We ran r²SCAN+SOC on CB electrons in cubic HfV2O7 (space group Pa-3, #205) and found that its S at carrier concentration 1e+18 cm⁻³ and T = 600 K is -681 uV/K, its S at carrier concentration 1e+19 cm⁻³ and T = 600 K is -483 uV/K, its S at carrier concentration 1e+20 cm⁻³ and T = 600 K is -288 uV/K and its S at carrier concentration 1e+21 cm⁻³ and T = 600 K is -115 uV/K.